compound, symmetry, case, method, remark, substitution energy [eV]
L12 TiPt3, -, "Bi atom occupying a Pt lattice site, 1 in 24", MS-PBEl, -, 4.03
tetragonal ZrNi2Si2, I4/mmm, "Al atom occupying a Ni lattice site, 1 in 10", r²SCAN+rVV10, -, 0.85
La2Cu2O5, Pbam, "Cd substituting for Cu, 1 in 8", r²SCAN, "doubtful: the cells may be in different spin or electronic states, so their differences needn't come from the stated change", 0.21
Ti4O5, I4/m, "Br substituting for O (4-fold site), 1 in 20", r²SCAN+D3(BJ), -, 5.56
InGaSSe, C2/m, "As substituting for S, 1 in 6", r²SCAN+rVV10, -, 2.04
trigonal Zr6VSb2, P31m, "Si atom occupying a Sb lattice site, 1 in 6", GGA-PBEsol, -, 0.15
tetragonal ordered Mg0.5Cd0.5GeP2, I-4, "Ag atom occupying a Cd lattice site, 1 in 5", r²SCAN, -, 1.28
rhombohedral HfNi4Al3, R-3m, "Cd atom occupying an Al lattice site (8-fold site), 1 in 12", r²SCAN+rVV10+SOC, -, 1.49